Calculated properties

* F4MnNa2 (Fmmm, No. 69): LDA (remark: doubtful: it includes the strain energy of another functional's geometry) E_form -2.5 eV atom⁻¹